{"formula": "LiMgHBr₂", "sg": "P2/m", "xc": "DFT (PBEsol)", "mean distance between the lithium site and the 8 closest atoms [Å]": 3.141}